Relaxed structures from a DFT study of the reaction NH2* → NH* + H* (decomposition of an adsorbed fragment; the group's H moves to a surface Ge atom that is three or more bonds from its site, and its N atom bonds to a surface Ge atom that is bonded to its site) at the two atoms of one dimer (Ge-NH2 and Ge-H) on otherwise clean Ge(001)-2×1

They can include metastable forms and reference structures, such as a clean host or a free molecule. Learned potentials proposed many of the starting structures, and made any amorphous part.

A slab (Ge112H35N), relaxed in r2SCAN+rVV10 with the first 64 atoms held:
148
Lattice="16.001 0 0 0 16.001 0 0 0 25" pbc="T T F"
H 2 0.829 6
H 6 0.829 6
H 10.001 0.829 6
H 14.001 0.829 6
H 2 3.171 6
H 6 3.171 6
H 10.001 3.171 6
H 14.001 3.171 6
H 2 4.829 6
H 6 4.829 6
H 10.001 4.829 6
H 14.001 4.829 6
H 2 7.171 6
H 6 7.171 6
H 10.001 7.171 6
H 14.001 7.171 6
H 2 8.83 6
H 6 8.83 6
H 10.001 8.83 6
H 14.001 8.83 6
H 2 11.172 6
H 6 11.172 6
H 10.001 11.172 6
H 14.001 11.172 6
H 2 12.83 6
H 6 12.83 6
H 10.001 12.83 6
H 14.001 12.83 6
H 2 15.172 6
H 6 15.172 6
H 10.001 15.172 6
H 14.001 15.172 6
Ge 2 2 7
Ge 6 2 7
Ge 10.001 2 7
Ge 14.001 2 7
Ge 2 6 7
Ge 6 6 7
Ge 10.001 6 7
Ge 14.001 6 7
Ge 2 10.001 7
Ge 6 10.001 7
Ge 10.001 10.001 7
Ge 14.001 10.001 7
Ge 2 14.001 7
Ge 6 14.001 7
Ge 10.001 14.001 7
Ge 14.001 14.001 7
Ge 0 2 8.414
Ge 4 2 8.414
Ge 8.001 2 8.414
Ge 12.001 2 8.414
Ge 0 6 8.414
Ge 4 6 8.414
Ge 8.001 6 8.414
Ge 12.001 6 8.414
Ge 0 10.001 8.414
Ge 4 10.001 8.414
Ge 8.001 10.001 8.414
Ge 12.001 10.001 8.414
Ge 0 14.001 8.414
Ge 4 14.001 8.414
Ge 8.001 14.001 8.414
Ge 12.001 14.001 8.414
Ge 7.937 0 9.822
Ge 12.018 0.001 9.822
Ge 4.058 3.998 9.817
Ge 7.986 4.002 9.825
Ge 12.049 4.003 9.826
Ge 15.989 3.999 9.82
Ge 4.014 8.001 9.825
Ge 7.942 7.999 9.829
Ge 12.013 7.998 9.832
Ge 15.94 8.003 9.819
Ge 4.065 12.002 9.82
Ge 7.997 12.003 9.831
Ge 12.053 11.999 9.832
Ge 15.988 12.002 9.825
Ge 4.012 15.999 9.82
Ge 15.943 15.999 9.817
Ge 2.031 4.002 11.141
Ge 1.967 8.002 11.142
Ge 2.035 12 11.141
Ge 1.97 15.999 11.142
Ge 9.971 15.998 11.141
Ge 10.02 4.05 11.162
Ge 9.967 8.012 11.164
Ge 10.031 11.972 11.178
Ge 6.022 3.998 11.315
Ge 14.028 4.002 11.312
Ge 5.97 8.007 11.328
Ge 13.981 8.011 11.325
Ge 6.03 11.997 11.319
Ge 14.031 11.995 11.325
Ge 5.967 15.99 11.322
Ge 13.981 15.988 11.319
Ge 2.002 2 12.527
Ge 9.998 2.021 12.502
Ge 2.003 6.001 12.531
Ge 2.006 10.001 12.534
Ge 2.004 14 12.532
Ge 9.998 14.006 12.543
Ge 10.02 6.031 12.586
Ge 10.026 9.979 12.589
Ge 5.985 1.992 12.769
Ge 14.038 1.993 12.759
Ge 5.997 5.993 12.769
Ge 14.023 5.997 12.763
Ge 6.023 10.012 12.787
Ge 13.992 10.009 12.796
Ge 6.002 13.994 12.785
Ge 14.009 13.995 12.788
Ge 8.077 1.832 14.089
Ge 0.098 1.867 14.13
Ge 11.937 1.992 14.057
Ge 3.911 2.125 14.121
Ge 3.919 5.873 14.113
Ge 11.95 6.035 14.095
Ge 0.09 6.132 14.12
Ge 8.05 6.183 14.137
Ge 0.086 9.867 14.117
Ge 3.929 10.132 14.116
Ge 11.912 10.094 14.139
Ge 11.929 13.83 14.137
Ge 3.918 13.866 14.127
Ge 0.093 14.121 14.127
Ge 8.084 14.112 14.134
Ge 8.085 9.87 14.154
Ge 0.991 4.004 14.906
Ge 8.784 4.01 14.875
Ge 3.027 8.004 14.905
Ge 0.991 11.989 14.911
Ge 9.004 11.989 14.901
Ge 10.986 15.924 14.929
Ge 3.018 15.994 14.91
Ge 11.249 4.002 15.274
Ge 11.688 8.054 15.481
Ge 3.383 4.004 15.729
Ge 0.632 8.002 15.733
Ge 3.382 11.993 15.736
Ge 11.379 11.971 15.74
Ge 0.627 15.993 15.741
Ge 8.595 15.993 15.74
Ge 8.21 8.037 15.929
N 10.049 8.024 16.329
H 12.737 8.008 16.613
H 11.583 3.959 16.774
H 10.17 7.824 17.316

A slab (Ge112H35N), relaxed in r2SCAN+rVV10 with the first 64 atoms held:
148
Lattice="16.001 0 0 0 16.001 0 0 0 25" pbc="T T F"
H 2 0.829 6
H 6 0.829 6
H 10.001 0.829 6
H 14.001 0.829 6
H 2 3.171 6
H 6 3.171 6
H 10.001 3.171 6
H 14.001 3.171 6
H 2 4.829 6
H 6 4.829 6
H 10.001 4.829 6
H 14.001 4.829 6
H 2 7.171 6
H 6 7.171 6
H 10.001 7.171 6
H 14.001 7.171 6
H 2 8.83 6
H 6 8.83 6
H 10.001 8.83 6
H 14.001 8.83 6
H 2 11.172 6
H 6 11.172 6
H 10.001 11.172 6
H 14.001 11.172 6
H 2 12.83 6
H 6 12.83 6
H 10.001 12.83 6
H 14.001 12.83 6
H 2 15.172 6
H 6 15.172 6
H 10.001 15.172 6
H 14.001 15.172 6
Ge 2 2 7
Ge 6 2 7
Ge 10.001 2 7
Ge 14.001 2 7
Ge 2 6 7
Ge 6 6 7
Ge 10.001 6 7
Ge 14.001 6 7
Ge 2 10.001 7
Ge 6 10.001 7
Ge 10.001 10.001 7
Ge 14.001 10.001 7
Ge 2 14.001 7
Ge 6 14.001 7
Ge 10.001 14.001 7
Ge 14.001 14.001 7
Ge 0 2 8.414
Ge 4 2 8.414
Ge 8.001 2 8.414
Ge 12.001 2 8.414
Ge 0 6 8.414
Ge 4 6 8.414
Ge 8.001 6 8.414
Ge 12.001 6 8.414
Ge 0 10.001 8.414
Ge 4 10.001 8.414
Ge 8.001 10.001 8.414
Ge 12.001 10.001 8.414
Ge 0 14.001 8.414
Ge 4 14.001 8.414
Ge 8.001 14.001 8.414
Ge 12.001 14.001 8.414
Ge 4.022 0.001 9.822
Ge 7.946 -0.001 9.823
Ge 12.03 0.001 9.816
Ge 15.957 0.004 9.813
Ge 4.065 4.002 9.82
Ge 7.997 3.996 9.825
Ge 12.068 4.002 9.821
Ge 15.989 4.004 9.826
Ge 3.989 7.992 9.807
Ge 7.948 7.997 9.819
Ge 12 8 9.824
Ge 15.928 7.999 9.82
Ge 4.071 12.002 9.838
Ge 7.979 12.003 9.827
Ge 12.024 12.002 9.845
Ge 15.977 12.001 9.827
Ge 1.981 0.002 11.143
Ge 9.988 0.01 11.134
Ge 2.037 4.003 11.144
Ge 10.042 4.015 11.148
Ge 1.954 7.995 11.142
Ge 2.027 11.998 11.142
Ge 9.967 8.009 11.162
Ge 9.986 11.976 11.195
Ge 5.979 0.004 11.329
Ge 13.995 0.028 11.306
Ge 6.033 3.999 11.317
Ge 14.032 4.027 11.33
Ge 5.949 7.947 11.272
Ge 13.963 7.996 11.323
Ge 14.008 11.997 11.329
Ge 6.047 11.967 11.362
Ge 2.013 2.001 12.53
Ge 10.015 2.002 12.527
Ge 2.001 5.999 12.542
Ge 10.038 6.002 12.537
Ge 1.984 9.998 12.528
Ge 2.013 14 12.529
Ge 10.007 14.022 12.533
Ge 9.928 9.981 12.583
Ge 5.983 9.893 12.745
Ge 14.055 14.031 12.745
Ge 6.009 2.013 12.783
Ge 14.025 2.021 12.776
Ge 6.021 5.989 12.783
Ge 13.973 6.015 12.813
Ge 13.98 9.994 12.788
Ge 6.005 14.011 12.803
Ge 0.103 1.885 14.121
Ge 8.108 2.013 14.1
Ge 3.925 2.134 14.128
Ge 11.952 2.213 14.117
Ge 3.93 5.867 14.124
Ge 11.877 5.972 14.138
Ge 0.075 6.139 14.128
Ge 8.11 6.18 14.112
Ge 8.027 9.62 14.123
Ge 0.071 9.863 14.129
Ge 11.854 9.904 14.077
Ge 3.909 10.1 14.099
Ge 3.916 13.874 14.136
Ge 0.108 14.141 14.13
Ge 11.968 14.07 14.058
Ge 8.102 14.491 14.09
Ge 3.02 0.008 14.918
Ge 11.008 0.147 14.949
Ge 0.992 4.018 14.912
Ge 9.041 4.099 14.859
Ge 3.009 7.984 14.915
Ge 0.982 11.993 14.906
N 7.795 11.229 15.113
H 6.842 11.583 15.081
Ge 8.986 12.548 15.217
Ge 11.395 12.011 15.267
Ge 11.146 7.954 15.4
Ge 0.628 0.016 15.742
Ge 3.383 4.004 15.74
Ge 11.406 4.07 15.719
Ge 0.619 7.998 15.748
Ge 3.379 11.976 15.721
Ge 8.605 0.244 15.785
Ge 8.609 7.915 15.836
H 11.898 8 16.749
H 11.805 12.063 16.749

A slab (Ge112H35N), relaxed in r2SCAN+rVV10 with the first 64 atoms held:
148
Lattice="16.001 0 0 0 16.001 0 0 0 25" pbc="T T F"
H 2 0.829 6
H 6 0.829 6
H 10.001 0.829 6
H 14.001 0.829 6
H 2 3.171 6
H 6 3.171 6
H 10.001 3.171 6
H 14.001 3.171 6
H 2 4.829 6
H 6 4.829 6
H 10.001 4.829 6
H 14.001 4.829 6
H 2 7.171 6
H 6 7.171 6
H 10.001 7.171 6
H 14.001 7.171 6
H 2 8.83 6
H 6 8.83 6
H 10.001 8.83 6
H 14.001 8.83 6
H 2 11.172 6
H 6 11.172 6
H 10.001 11.172 6
H 14.001 11.172 6
H 2 12.83 6
H 6 12.83 6
H 10.001 12.83 6
H 14.001 12.83 6
H 2 15.172 6
H 6 15.172 6
H 10.001 15.172 6
H 14.001 15.172 6
Ge 2 2 7
Ge 6 2 7
Ge 10.001 2 7
Ge 14.001 2 7
Ge 2 6 7
Ge 6 6 7
Ge 10.001 6 7
Ge 14.001 6 7
Ge 2 10.001 7
Ge 6 10.001 7
Ge 10.001 10.001 7
Ge 14.001 10.001 7
Ge 2 14.001 7
Ge 6 14.001 7
Ge 10.001 14.001 7
Ge 14.001 14.001 7
Ge 0 2 8.414
Ge 4 2 8.414
Ge 8.001 2 8.414
Ge 12.001 2 8.414
Ge 0 6 8.414
Ge 4 6 8.414
Ge 8.001 6 8.414
Ge 12.001 6 8.414
Ge 0 10.001 8.414
Ge 4 10.001 8.414
Ge 8.001 10.001 8.414
Ge 12.001 10.001 8.414
Ge 0 14.001 8.414
Ge 4 14.001 8.414
Ge 8.001 14.001 8.414
Ge 12.001 14.001 8.414
Ge 15.933 0.001 9.823
Ge 4.064 4.004 9.835
Ge 7.983 4.003 9.837
Ge 15.968 4.002 9.832
Ge 4.005 7.988 9.81
Ge 7.955 7.997 9.815
Ge 12.047 7.977 9.799
Ge 15.951 7.996 9.817
Ge 4.05 12.014 9.806
Ge 7.989 12.007 9.814
Ge 12.085 12.021 9.798
Ge 15.998 12.005 9.82
Ge 4.024 15.996 9.839
Ge 7.941 15.997 9.838
Ge 11.984 15.99 9.847
Ge 12.022 4.012 9.855
Ge 1.965 0.002 11.143
Ge 2.022 3.999 11.143
Ge 10.01 7.93 11.097
Ge 1.974 7.997 11.145
Ge 2.036 12.004 11.146
Ge 10.057 12.055 11.093
Ge 9.988 4.036 11.223
Ge 9.942 15.956 11.213
Ge 13.962 0.011 11.327
Ge 14.005 4.012 11.347
Ge 5.966 7.957 11.288
Ge 13.992 7.98 11.317
Ge 6.009 12.047 11.291
Ge 14.041 12.014 11.312
Ge 6.037 4.006 11.354
Ge 5.986 15.984 11.364
Ge 10.183 9.992 12.299
Ge 1.991 2 12.534
Ge 1.986 5.997 12.535
Ge 2.035 10 12.531
Ge 1.992 14.004 12.535
Ge 9.973 1.99 12.561
Ge 5.927 9.999 12.639
Ge 9.911 13.941 12.634
Ge 9.944 6.047 12.658
Ge 14.074 10 12.735
Ge 5.998 1.998 12.812
Ge 13.985 2.004 12.805
Ge 6.019 6.014 12.835
Ge 13.964 6.007 12.825
Ge 14.01 14.01 12.78
Ge 6.035 13.983 12.86
Ge 8.16 10.045 13.558
Ge 11.97 10.001 13.99
Ge 0.079 1.879 14.13
Ge 3.901 2.13 14.133
Ge 3.904 5.869 14.119
Ge 0.072 6.141 14.132
Ge 0.121 9.879 14.116
Ge 3.946 10.131 14.138
Ge 3.906 13.871 14.125
Ge 11.914 13.98 14.107
Ge 0.084 14.137 14.137
Ge 8.079 1.872 14.168
Ge 11.894 2.149 14.152
Ge 11.86 5.933 14.179
Ge 8.074 13.976 14.35
Ge 8.024 6.203 14.356
Ge 0.976 4.011 14.917
Ge 3.026 8.001 14.911
Ge 1.001 12.01 14.915
Ge 3.005 15.999 14.92
Ge 10.949 0.046 14.972
Ge 8.999 4.016 14.968
Ge 11.352 8.054 15.318
Ge 8.892 8.576 15.314
Ge 8.795 11.602 15.287
Ge 11.275 11.939 15.296
Ge 0.615 0.009 15.746
Ge 3.366 4.006 15.742
Ge 0.633 8.013 15.74
Ge 3.392 12.008 15.747
Ge 11.378 4.023 15.758
Ge 8.592 15.998 15.812
N 8.564 10.073 16.463
H 11.829 11.87 16.731
H 11.852 8.188 16.769
H 8.947 10.095 17.406

A slab (Ge112H37N), relaxed in r2SCAN+rVV10 with the first 64 atoms held:
150
Lattice="16.001 0 0 0 16.001 0 0 0 25" pbc="T T F"
H 2 0.829 6
H 6 0.829 6
H 10.001 0.829 6
H 14.001 0.829 6
H 2 3.171 6
H 6 3.171 6
H 10.001 3.171 6
H 14.001 3.171 6
H 2 4.829 6
H 6 4.829 6
H 10.001 4.829 6
H 14.001 4.829 6
H 2 7.171 6
H 6 7.171 6
H 10.001 7.171 6
H 14.001 7.171 6
H 2 8.83 6
H 6 8.83 6
H 10.001 8.83 6
H 14.001 8.83 6
H 2 11.172 6
H 6 11.172 6
H 10.001 11.172 6
H 14.001 11.172 6
H 2 12.83 6
H 6 12.83 6
H 10.001 12.83 6
H 14.001 12.83 6
H 2 15.172 6
H 6 15.172 6
H 10.001 15.172 6
H 14.001 15.172 6
Ge 2 2 7
Ge 6 2 7
Ge 10.001 2 7
Ge 14.001 2 7
Ge 2 6 7
Ge 6 6 7
Ge 10.001 6 7
Ge 14.001 6 7
Ge 2 10.001 7
Ge 6 10.001 7
Ge 10.001 10.001 7
Ge 14.001 10.001 7
Ge 2 14.001 7
Ge 6 14.001 7
Ge 10.001 14.001 7
Ge 14.001 14.001 7
Ge 0 2 8.414
Ge 4 2 8.414
Ge 8.001 2 8.414
Ge 12.001 2 8.414
Ge 0 6 8.414
Ge 4 6 8.414
Ge 8.001 6 8.414
Ge 12.001 6 8.414
Ge 0 10.001 8.414
Ge 4 10.001 8.414
Ge 8.001 10.001 8.414
Ge 12.001 10.001 8.414
Ge 0 14.001 8.414
Ge 4 14.001 8.414
Ge 8.001 14.001 8.414
Ge 12.001 14.001 8.414
Ge 4.019 0 9.828
Ge 7.942 -0.001 9.825
Ge 15.941 -0.001 9.822
Ge 4.058 3.997 9.819
Ge 7.988 4.001 9.824
Ge 12.04 4.002 9.827
Ge 15.988 3.998 9.821
Ge 4.016 8 9.825
Ge 7.951 8.001 9.823
Ge 12.024 8.002 9.819
Ge 15.942 8.002 9.822
Ge 4.056 12.004 9.817
Ge 7.996 12.002 9.828
Ge 12.049 11.999 9.831
Ge 15.984 12.003 9.824
Ge 12.013 15.997 9.822
Ge 1.97 0 11.143
Ge 9.975 0 11.148
Ge 2.031 4 11.144
Ge 1.97 8.002 11.144
Ge 9.986 8.001 11.139
Ge 2.029 12.003 11.141
Ge 10.015 4.025 11.17
Ge 10.027 11.973 11.18
Ge 5.977 0.009 11.337
Ge 6.022 3.986 11.316
Ge 14.022 3.996 11.308
Ge 5.981 8 11.322
Ge 13.978 8.009 11.326
Ge 6.023 12.016 11.308
Ge 14.025 12.001 11.324
Ge 13.972 15.993 11.323
Ge 2 2 12.533
Ge 9.964 1.999 12.514
Ge 2 6.001 12.533
Ge 10.006 6.039 12.544
Ge 1.997 10.003 12.531
Ge 1.998 14.001 12.532
Ge 9.999 13.997 12.548
Ge 10.038 9.963 12.56
Ge 6.019 2.002 12.808
Ge 14.013 1.998 12.769
Ge 5.989 5.988 12.763
Ge 14.012 5.987 12.761
Ge 5.982 10.02 12.756
Ge 13.986 10.014 12.789
Ge 5.996 14.002 12.789
Ge 14 13.998 12.793
Ge 0.086 1.867 14.129
Ge 8.125 1.91 14.124
Ge 11.902 2.023 14.065
Ge 3.917 2.132 14.125
Ge 3.916 5.868 14.123
Ge 8.089 5.978 14.059
Ge 11.919 5.992 14.065
Ge 0.082 6.127 14.121
Ge 0.078 9.872 14.116
Ge 8.07 9.994 14.071
Ge 3.912 10.137 14.121
Ge 11.908 10.085 14.137
Ge 3.911 13.874 14.127
Ge 11.917 13.856 14.148
Ge 0.087 14.126 14.128
Ge 8.076 14.153 14.142
Ge 3.013 0.005 14.913
Ge 0.982 3.999 14.912
Ge 3.018 8.002 14.903
Ge 0.984 11.995 14.912
Ge 9.031 12.062 14.943
Ge 10.959 15.952 14.94
Ge 8.723 3.972 15.316
Ge 11.215 4.008 15.33
Ge 11.694 8.005 15.434
Ge 8.359 7.969 15.454
Ge 8.575 0.031 15.744
Ge 3.373 4 15.738
Ge 0.623 8.003 15.729
Ge 3.376 12.002 15.74
Ge 11.409 11.974 15.74
Ge 0.622 15.996 15.742
N 10.024 7.888 16.243
H 7.365 8.01 16.629
H 12.68 7.988 16.618
H 8.222 4.017 16.77
H 11.776 3.985 16.762
H 10.024 8.252 17.189

A slab (Ge112H35N), relaxed in r2SCAN+rVV10 with the first 64 atoms held:
148
Lattice="16.001 0 0 0 16.001 0 0 0 25" pbc="T T F"
H 2 0.829 6
H 6 0.829 6
H 10.001 0.829 6
H 14.001 0.829 6
H 2 3.171 6
H 6 3.171 6
H 10.001 3.171 6
H 14.001 3.171 6
H 2 4.829 6
H 6 4.829 6
H 10.001 4.829 6
H 14.001 4.829 6
H 2 7.171 6
H 6 7.171 6
H 10.001 7.171 6
H 14.001 7.171 6
H 2 8.83 6
H 6 8.83 6
H 10.001 8.83 6
H 14.001 8.83 6
H 2 11.172 6
H 6 11.172 6
H 10.001 11.172 6
H 14.001 11.172 6
H 2 12.83 6
H 6 12.83 6
H 10.001 12.83 6
H 14.001 12.83 6
H 2 15.172 6
H 6 15.172 6
H 10.001 15.172 6
H 14.001 15.172 6
Ge 2 2 7
Ge 6 2 7
Ge 10.001 2 7
Ge 14.001 2 7
Ge 2 6 7
Ge 6 6 7
Ge 10.001 6 7
Ge 14.001 6 7
Ge 2 10.001 7
Ge 6 10.001 7
Ge 10.001 10.001 7
Ge 14.001 10.001 7
Ge 2 14.001 7
Ge 6 14.001 7
Ge 10.001 14.001 7
Ge 14.001 14.001 7
Ge 0 2 8.414
Ge 4 2 8.414
Ge 8.001 2 8.414
Ge 12.001 2 8.414
Ge 0 6 8.414
Ge 4 6 8.414
Ge 8.001 6 8.414
Ge 12.001 6 8.414
Ge 0 10.001 8.414
Ge 4 10.001 8.414
Ge 8.001 10.001 8.414
Ge 12.001 10.001 8.414
Ge 0 14.001 8.414
Ge 4 14.001 8.414
Ge 8.001 14.001 8.414
Ge 12.001 14.001 8.414
Ge 4.018 0 9.826
Ge 7.942 0 9.826
Ge 15.942 -0.001 9.821
Ge 4.059 3.997 9.819
Ge 7.987 4.001 9.825
Ge 12.043 4.003 9.828
Ge 15.989 3.998 9.821
Ge 4.017 8.001 9.825
Ge 7.95 8 9.825
Ge 12.022 8.001 9.822
Ge 15.943 8.001 9.821
Ge 4.055 12.005 9.815
Ge 7.995 12.001 9.829
Ge 12.049 11.998 9.832
Ge 15.985 12.003 9.822
Ge 12.015 15.998 9.822
Ge 1.97 0 11.142
Ge 9.978 -0.001 11.149
Ge 2.032 4 11.144
Ge 1.971 8.001 11.143
Ge 9.984 8.002 11.15
Ge 2.029 12.003 11.141
Ge 10.017 4.016 11.17
Ge 10.024 11.971 11.181
Ge 5.975 0.007 11.334
Ge 6.023 3.987 11.319
Ge 14.025 3.996 11.31
Ge 5.979 8.003 11.324
Ge 13.979 8.01 11.326
Ge 6.02 12.018 11.307
Ge 14.027 12.003 11.322
Ge 13.973 15.992 11.322
Ge 2 1.999 12.533
Ge 9.954 2.001 12.525
Ge 2.003 6.001 12.533
Ge 10.009 6.028 12.549
Ge 1.997 10.003 12.53
Ge 1.998 14.001 12.533
Ge 9.999 13.997 12.545
Ge 10.044 9.961 12.575
Ge 6.014 1.999 12.805
Ge 14.017 1.996 12.769
Ge 5.992 5.991 12.766
Ge 14.019 5.988 12.762
Ge 5.974 10.025 12.756
Ge 13.993 10.016 12.785
Ge 5.996 14.004 12.787
Ge 14.001 13.998 12.791
Ge 0.088 1.867 14.129
Ge 8.111 1.901 14.129
Ge 11.913 2.03 14.073
Ge 3.916 2.132 14.124
Ge 3.919 5.868 14.122
Ge 8.085 5.979 14.071
Ge 11.929 5.977 14.071
Ge 0.088 6.129 14.122
Ge 0.08 9.871 14.115
Ge 8.051 10.005 14.083
Ge 3.909 10.139 14.121
Ge 11.919 10.084 14.139
Ge 3.911 13.875 14.128
Ge 11.918 13.855 14.143
Ge 0.086 14.127 14.127
Ge 8.077 14.16 14.137
Ge 3.013 0.004 14.913
Ge 0.984 3.999 14.911
Ge 3.022 8.002 14.904
Ge 0.984 11.996 14.911
Ge 9.029 12.068 14.928
Ge 10.964 15.954 14.929
Ge 8.702 3.964 15.315
Ge 11.216 4.002 15.364
Ge 11.708 7.997 15.423
Ge 8.328 7.975 15.493
Ge 8.581 0.027 15.745
Ge 3.376 4.001 15.738
Ge 0.626 8.004 15.731
Ge 3.375 12.004 15.741
Ge 11.405 11.975 15.735
Ge 0.621 15.997 15.742
N 10.025 7.935 16.239
H 12.706 7.983 16.6
H 8.188 4.008 16.764
H 10.046 8.491 17.09
